Calculated properties

an O vacancy with added 2 H near the interface of orthorhombic Hf0.5Zr0.5O2(100) on amorphous SiO2 (0.7 Å from interface 1, on the orthorhombic Hf0.5Zr0.5O2 side) was studied in HSE06 (remark: one site in one model; the passivant doesn't stay bonded at the defect; its depth differs with its charge; not checked against measurements), where its binding energy (positive if bound) relative to 2 separate atoms of interstitial H 6.2 Å into the orthorhombic Hf0.5Zr0.5O2 (Fermi level at the VBM of orthorhombic Hf0.5Zr0.5O2) equals 0.39 eV.